1. tetragonal Zr₃Zn₅ (P4/mmm): r2SCAN+rVV10 bulk modulus K 107 GPa
2. Ba2SbH (R-3m): r2SCAN+rVV10 bulk modulus K 24 GPa
3. tetragonal SrCu₂Sb₂ (P4/nmm): DFT-r2SCAN bulk modulus K 67 GPa
4. tetragonal Zr₂Co₂Zn (P4/mbm): DFT-r2SCAN bulk modulus K 124 GPa
5. orthorhombic FeNiSi (Pnma): r2SCAN+rVV10 bulk modulus K 178 GPa
6. monoclinic CoGe₃S₈F₄₈ (C2/m): r2SCAN+rVV10 bulk modulus K 17 GPa
7. triclinic CuZn₃InS₅ (P1): r2SCAN+rVV10 bulk modulus K 79 GPa
8. monoclinic Cu₂Ge₃O₈ (C2/m): DFT-r2SCAN bulk modulus K 164 GPa